{"compound": "marcasite-type FeP2", "space_group": "No. 58", "system": "(001)-plane biaxial strain: +1.5%", "method": "MACE-MPA-0 (machine-learned potential)", "lowest zone-centre optic mode frequency (negative when imaginary) [cm⁻¹]": 202.3}
{"compound": "Zr3GeO8", "space_group": "Pmmm", "method": "SevenNet-l3i5 (machine-learned potential)", "lowest zone-centre optic mode frequency (negative when imaginary) [cm⁻¹]": -282.5}
{"compound": "CsRbPb2Br6", "space_group": "P4/mmm", "method": "PET-OMat-S+D3(BJ) (machine-learned potential)", "lowest zone-centre optic mode frequency (negative when imaginary) [cm⁻¹]": -28.17}
{"compound": "HgZn2O3", "space_group": "P3m1", "method": "MACE-MPA-0 (machine-learned potential)", "lowest zone-centre optic mode frequency (negative when imaginary) [cm⁻¹]": 24.94}